Calculated properties

ThOBr2 (P21/m) | r²SCAN, of the electrons alone, at long wavelengths | refractive index: 1.952 | birefringence: 0.186